Q: What does r2SCAN+rVV10 give for bare Mo(110) following hydrogen adsorption, 14.3 × 10¹⁴ cm⁻² H added (in-plane supercell area: 0.84 nm2) (remark: from a provisional projection)?
A: The ⟨ICOHP⟩ of intact Mo–Mo back bonds, before modification, surface Mo sites taking up 3 added H is -2.27 eV and the average back-bond ICOHP to Mo after surface modification (unbroken bonds, surface Mo with 3 added H) is -2.01 eV.